Calculated properties

| formula | symmetry | system | method | remark | result |
|---|---|---|---|---|---|
| (010)-oriented WMgCa2O6 surface | #14 | film thickness 8.3 Å | HISS+SOC | - | theoretical minimum vertical band gap 4.122 eV |
| Al4Y3Ge2 | #157 | As(Ge), on 1 of 6 sublattice sites | r²SCAN | - | N(E) within ~0.4 eV of EF 0.396 states/eV per atom |
| alpha-Si3N4 | - | Li(Si) (site 1 of 2), on 1 of 24 sublattice sites | BLYP | - | total magnetization of the cell 3 μ_B; highest spin moment of any atom 0.581 μ_B |
| Ni6Pd | #166 | - | PBEsol+DMFT | - | largest persistent d-electron local moment in the paramagnet 0.426 μ_B; maximum short-time (τ = 0) d-shell moment 1.044 μ_B |
| Al4Cu5Ni | #156 | Si(Al) (site 1 of 4), 25% Si substitution | GGA-PBEsol | - | N(E) within ~0.4 eV of EF 0.468 states/eV per atom; spin polarisation in the vicinity of the Fermi level -9.12 % |
| Al2Co2RhIrTi2 | #115 | Nb(Ti), on 1 of 8 sublattice sites | r²SCAN | - | energy of substitution 1.00 eV |
| tetragonal zircon VBiO4 | - | Cd(Bi), on 1 of 6 sublattice sites | HSE | doubtful: it includes the strain energy of another functional's geometry | energy of substitution 2.82 eV |
| BeHgZnS3 | Imm2 | (100) surface, 5.6 Å film | r²SCAN | - | surface energy 0.49 J m⁻² |